DFT results

crystal  symmetry  system  theory  remark  highest-frequency Γ mode without LO–TO splitting [cm⁻¹]
trigonal SnSSe  P-3m1, trigonal  -  optB88-vdW  without LO-TO splitting  304
trigonal MnCo₂  P-3m1, trigonal  -  PET-OMAD-S (machine-learned potential)  without LO-TO splitting  320
PtAu  P4/mmm  -0.5% biaxial strain in the (110) plane  PBEsol  without LO-TO splitting  179
Cd6S2Se3Te  P3m1  -  Stillinger-Weber (force field)  without LO-TO splitting  356
tetragonal PtS  P4₂/mmc, tetragonal  (100) in-plane biaxial strain of +3%, no out-of-plane cell relaxation  GFN1-xTB (tight binding)  without LO-TO splitting  333
orthorhombic ordered SrZr₀.₅Ti₀.₅O₃  Amm2, orthorhombic  -  PBE  without LO-TO splitting  785
InGaSe2  R3m  -  PBE+D3(BJ)  without LO-TO splitting  263
trigonal ordered W₀.₅Mo₀.₅SSe  P3m1, trigonal  biaxial ε_∥ = -1%, (0001) plane  PET-OMat-S+D3(BJ) (machine-learned potential)  without LO-TO splitting  444
trigonal ordered In₀.₅Ga₀.₅N  P3m1, trigonal  (0001) in-plane biaxial strain of +2%, no out-of-plane cell relaxation  PBEsol  without LO-TO splitting  615
monoclinic CoPd₃Si₄  Pm, monoclinic  -  PET-OMat-S (machine-learned potential)  without LO-TO splitting  400
monoclinic InAg₇S₄  C2/m, monoclinic  -  LDA  without LO-TO splitting  406
rhombohedral Na₂SnMoO₆  R-3, rhombohedral  -  PBE  without LO-TO splitting  830